Calculations on BaAu4In6 [P-6m2] with r²SCAN yield a formation energy of -0.46 eV/atom.
Calculations on Al1 Cu1 S4 Zn2 [I-42m] with HSE yield a calculated band gap of 3.09 eV.
With r2SCAN+U, we obtain for Cl6 La1 Np1 [P-6] an other spins edge below the valence band top of 1.50 eV and an other spins edge above the conduction band bottom of 0.10 eV.
Calculations on Ca2CeBr6 [C2/m] with r2SCAN+rVV10 yield a site moments (Ce) of 1.56 μB.